Computed values

β-Sn (I41/amd) by GGA-PBEsol → resistivity–mean free path product in the basal plane 7.687 10⁻¹⁶ Ω m², ρλ figure of merit for c-axis transport 9.226 10⁻¹⁶ Ω m²
AlW2N (P6_3/mmc) by GGA-PBEsol → bulk modulus B0 271 GPa